With HSE06, we obtain for H_ad–Ru_W complex, free-standing 2H-phase WSe2 single layer (remark: the same atoms are lower as another defect; a hybrid suits the metal reservoir poorly; a lower bound, as the guest's own compounds aren't counted; not checked against measurements) a formation energy of the uncharged defect under tungsten-rich conditions, with ruthenium from hexagonal close-packed ruthenium and hydrogen from H2 gas of 2.48 eV and a formation energy of the uncharged defect under selenium-rich conditions, with ruthenium from hexagonal close-packed ruthenium and hydrogen from H2 gas of 0.53 eV.
With HSE06, we obtain for Ru_Te point defect in suspended monolayer 2H-MoTe2 (remark: a hybrid suits the metal reservoir poorly; not checked against measurements) a formation energy of the neutral defect with hcp Ru and solid Te as references of 3.46 eV.
Calculations on H_ad–Mn_Mo complex, free-standing 2H-phase MoSe2 single layer with rev-vdW-DF2 (remark: the same atoms are lower as another defect; a lower bound, as the guest's own compounds aren't counted; not checked against measurements) yield a Mo-rich neutral formation energy with α-Mn and H2 gas as the Mn and H sources of 2.48 eV and a Se-rich neutral formation energy with α-Mn and H2 gas as the Mn and H sources of 0.64 eV.